At the LAK on r²SCAN geometries level, a Zn atom (bonded to 4 O; 2.57 Å from the defect) at interstitial H (charge -1; as a hydroxyl; nearest metals Zn at 2.3 Å, Zn at 2.5 Å, Zn at 2.6 Å, In at 2.7 Å and Ga at 3.3 Å) in amorphous-phase InGaZnO₄ (remark: such values missed their lab check; a learned potential made the glass; it may ionize in a larger cell; metals trap two of the electrons, and in HSE06 such forms are almost never as stable as charge +1) shows a nuclear quadrupole coupling constant C_Q of ⁶⁷Zn of -18.3 MHz.